1. LiTl2 [I4/mmm, No. 139]: r²SCAN magnetic moment per atom 0.00 Bohr magnetons per atom
2. LuTa2B6 [P6/mmm, No. 191]: r²SCAN magnetic moment per atom 0.00 Bohr magnetons per atom
3. NbCo4Pt3 [P-4m2, No. 115]: r²SCAN magnetic moment per atom 0.84 Bohr magnetons per atom
4. Eu2FeO4 [I4/mmm, No. 139]: r2SCAN+rVV10 magnetic moment per atom 1.24 Bohr magnetons per atom
5. CsHgAlF6 [Imma]: r²SCAN magnetic moment per atom 0.00 Bohr magnetons per atom
6. BaLaRh [P-3m1]: GGA-PBE magnetic moment per atom 0.00 Bohr magnetons per atom
7. orthorhombic CrN [Pmmn, No. 59]: GGA-PBE magnetic moment per atom 0.00 Bohr magnetons per atom
8. RhSbS [P213, No. 198]: r²SCAN magnetic moment per atom 0.00 Bohr magnetons per atom
9. O3-type NaCrS2 [R-3m, No. 166]: r2SCAN+rVV10 (remark: the magnetic order is undecided) magnetic moment per atom 0.75 Bohr magnetons per atom
10. Sr2CdBr6 [R-3m, No. 166]: HSE06+D3 magnetic moment per atom 0.00 Bohr magnetons per atom
11. Cs3TlF6 [Fm-3m]: r²SCAN magnetic moment per atom 0.00 Bohr magnetons per atom
12. RbCa2IO6 [P-31m, No. 162]: GGA-PBE magnetic moment per atom 0.00 Bohr magnetons per atom
13. BAsO3 [R3]: r2SCAN+rVV10 magnetic moment per atom 0.00 Bohr magnetons per atom
14. Ni6BP2 [I4/mmm, No. 139]: r²SCAN magnetic moment per atom 0.00 Bohr magnetons per atom
15. CsAu2As [P41212, No. 92]: r²SCAN magnetic moment per atom 0.00 Bohr magnetons per atom
16. YNi3Si2 [P6/mmm]: r²SCAN magnetic moment per atom 0.13 Bohr magnetons per atom